{"compound": "dissociative electron ionisation of an isolated SO2(OH) molecule giving neutral SO(OH), O⁺ and 2 outgoing electrons", "method": "r²SCAN-D4//ωB97X-D3(BJ)", "remark": "not checked against measurements", "thermochemical reaction threshold ΔE(0 K) [eV]": 17.71}
{"compound": "the gas-phase dissociative ionization e⁻ + Mo(CO)4(PH3) → Mo(CO)4 + PH3⁺ + 2 e⁻", "method": "r²SCAN-D4//ωB97X-D3(BJ)", "remark": "not checked against measurements", "thermochemical reaction threshold ΔE(0 K) [eV]": 11.00}